We ran HSE06 on the (110) surface of BiHgBaNa [F-43m, cubic] (8.5 Å film) and found that its electron affinity χ is 3.02 eV.
When Cd substituting for In in H2InAsO5 [P-1] (1 in 4) is calculated with GW (G0W0@r2SCAN), the calculated E_LUMO − E_HOMO is 2.831 eV.
When Sc6Mg2CO [Fm-3m, cubic] is calculated with LDA, the D(E) averaged from about 0.4 eV below to about 0.4 eV above E_F is 0.952 states/eV per atom.
When the (010) surface of MnBaF4 [Cmc21, orthorhombic] (22.6 Å film) is calculated with r2SCAN+rVV10 (remark: not the ground state), the electron affinity χ is 1.69 eV.
When a neutral vacancy on the carbon sublattice (next to 6 Zr) in ZrHfC2 [P-3m1, trigonal] (36-atom cell) is calculated with HISS, the D(E) averaged from about 0.4 eV below to about 0.4 eV above E_F is 0.093 states/eV per atom.
We ran PBEsol on Ag2Y2Te3Se [P-3m1, trigonal] (remark: doubtful: the gap is so narrow that the bands may be inverted) and found that its electron effective mass m* is 0.26 m₀.
We ran HSE06 on a film with its surfaces parallel to the (110) planes of Ru2MnTa3 (about 9 Å thick, with Fe for the outermost Mn) and found that its vacuum work function is 4.70 eV.
We ran r2SCAN on a neutral vacancy on the nickel sublattice (site 1 of 5) in CuNi14Cr [P4/mmm, tetragonal] (32-atom cell) and found that its mean outward relaxation of the nearest neighbours around the defect is -0.029 Å and its maximum host-atom displacement is 0.035 Å.
We ran r2SCAN on the (100) surface of In3TiZr4 [I4/mmm, tetragonal] (4.3 Å film) and found that its surface energy per unit area is 1.44 J m⁻².
When nickel replacing gold in AuCo2Sc5 [Fmmm, orthorhombic] (1 in 4) is calculated with optPBE-vdW (remark: doubtful: it includes the strain energy of another functional's geometry), the ΔE_sub is 1.02 eV.
When the (001) surface of Zn2AuPd8 [C2/m, monoclinic] (11.8 Å film) is calculated with r2SCAN, the calculated E_g is 0.00 eV.
We ran r2SCAN on Pd8WMoV2 [I4/mmm, tetragonal] and found that its ρ_calc is 11.64 g/cm3, its mean nearest-neighbor separation is 2.695 Å, its lattice constant a is 3.867 Å, its c-axis length is 23.53 Å, its average nearest-neighbor distance around W (CN = 12) is 2.744 Å and its average nearest-neighbor distance around Mo (CN = 12) is 2.744 Å.
We ran HSE06 on Al4CaSrPo8 [P422, tetragonal] and found that its ΔH_f is -0.72 eV/atom.
We ran rev-vdW-DF2 on the (001) surface of La2AsSe [I41/amd, tetragonal] (9.1 Å film) and found that its vacuum work function is 3.00 eV.
When the (100) surface of SnHfGe2O8 [Imm2, orthorhombic] (9.8 Å film) is calculated with PBEsol, the calculated minimum direct energy gap is 1.067 eV.
When the (11-20) surface of Al3GaInP5 [R3m, rhombohedral] (5.9 Å film) is calculated with LAK (remark: doubtful: it includes the strain energy of another functional's geometry), the surface energy per unit area is 0.98 J m⁻².
When neutral antisite sulfur on the selenium sublattice (site 1 of 5) in Zr2Hf3S5Se5 [P3m1, trigonal] (45-atom cell, from the pure elements) is calculated with PET-OMAD-S+D3(BJ) (machine-learned potential), the formation energy is -0.60 eV.
When the (010) surface of LaCaO4 [Cm, monoclinic] (8.0 Å film) is calculated with PBEsol, the vacuum work function is 4.44 eV.
When HgLiRbKF6 [F-43m, cubic] is calculated with r2SCAN-L, the mean atomic volume is 14.8 A^3/atom.
We ran LDA on zinc replacing aluminum in AlPtNb6 [Pm-3, cubic] (1 in 4) and found that its D(E) averaged from about 0.4 eV below to about 0.4 eV above E_F is 1.161 states/eV per atom.
When a neutral vacancy on the carbon sublattice (next to 1 Cr and 5 Nb) in CrWNb2C2 [P4mm, tetragonal] (24-atom cell) is calculated with HSE06, the D(E) averaged from about 0.4 eV below to about 0.4 eV above E_F is 0.361 states/eV per atom.
When WHfN2 [P-6, hexagonal] is calculated with LDA, the D(E) averaged from about 0.4 eV below to about 0.4 eV above E_F is 0.171 states/eV per atom.
We ran r2SCAN+rVV10 on tungsten replacing lanthanum (site 1 of 2) in cubic La2O3 (1 in 16) and found that its net spin magnetic moment per cell is 3 μ_B.
We ran HLE17 on tellurium replacing chlorine in InAgCs2Cl6 [I4/mmm, tetragonal] (1 in 18) and found that its net spin magnetic moment per cell is 1.022 μ_B and its maximum atom-resolved spin moment is 0.511 μ_B.
We ran SevenNet-l3i5 (machine-learned potential) on NbNaK2O4 [I-4, tetragonal] and found that its isotropic shear modulus μ (Hill approximation) is 12.99 GPa, its E_Hill is 34.89 GPa, its c11 is 60.27 GPa, its c12 is 28.27 GPa, its c13 is 32.65 GPa and its c33 is 36.93 GPa.
We ran PBEsol on the (010) surface of AuAl [Pnma] (7.0 Å film) and found that its vacuum work function is 4.33 eV.
When Si2GeSb3Te9 [Cm, monoclinic] is calculated with MACE-MPA-0 (machine-learned potential) (remark: doubtful: it includes the strain energy of another functional's geometry), the ΔH_f is -0.06 eV/atom.
When scandium replacing beryllium in BeP2 [P41212, tetragonal] (1 in 16) is calculated with r2SCAN, the lattice constant a is 4.822 Å, the c-axis length is 17.21 Å, the mean distance between the dopant and its 4 nearest neighbours is 2.564 Å and the relative variation of the volume per atom is 1.570 %.
When CuBaPS4 [I-4, tetragonal] is calculated with HISS, the calculated E_g is 3.88 eV.
We ran optB88-vdW on the (11-20) surface of W2VCN2 [P-6m2, hexagonal] (7.1 Å film) (remark: doubtful: it includes the strain energy of another functional's geometry) and found that its surface energy per unit area is 3.43 J m⁻².
When tin replacing gallium in GaPtV6 [Pm-3, cubic] (1 in 4) is calculated with mBEEF (remark: doubtful: it includes the strain energy of another functional's geometry), the ΔE_sub is 0.72 eV.
We ran r2SCAN on the (101) surface of Ru4WV5 [P4/mmm, tetragonal] (11.7 Å film) and found that its vacuum work function is 4.05 eV.